Simulation summary

With transition-state theory on optB88-vdW//r2SCAN+rVV10 (no better than guessing on published processes), we obtain for the initial uptake of Mo(CO)6 after the inhibitor butylamine (100 Pa; a layer with a one-molecule gap in each cell wherever it stays) on bare Mo(110) versus amorphous SiO2 with 4.1 OH per nm² (precursor at 10 Pa) (remark: r2SCAN+rVV10 missed its lab check on sticking probabilities; first steps on ideal surfaces, not a film's selectivity; one patch of a glass that a learned potential made; the slab has a lower form; this approach missed its lab check on selectivity) a log10 of the uptake rate on Mo(110) over that on SiO2 (150 °C) of -12.7.